Task: estimate the rev-vdW-DF2 result for subsurface interstitial H under the stepped Mo(321) surface (1.8 H atoms/nm², most stable site 2.15 to 4.3 Å deep).
Answer: vibrational frequency of H in the fixed host (lowest of three modes) 1025 cm⁻¹, vibrational frequency of H in the fixed host (middle of three modes) 1455 cm⁻¹ and vibrational frequency of H in the fixed host (highest of three modes) 1497 cm⁻¹